non-crystalline SiO2 with 4.1 surface OH groups per square nanometer, reaction O-[C3H9Si]* + Y(MeCp)3 → O-Y(MeCp)2* + [C3H9Si]MeCp (Y(MeCp)3 = tris(methylcyclopentadienyl)yttrium) at a full inhibitor layer of (dimethylamino)trimethylsilane (bound by SiMe3(NMe2) + H* → SiC3H9* + C2H7N; 2.8 per nm²), less one molecule per cell,, 1.45 nm² cell | r2SCAN+rVV10 (remark: not checked against measurements; one patch of a glass that a learned potential made; the slab has a lower form) | reaction energy (from the separated reactants to the adsorbed products): 0.34 eV | reaction energy (from the separated reactants to the separated products): 0.23 eV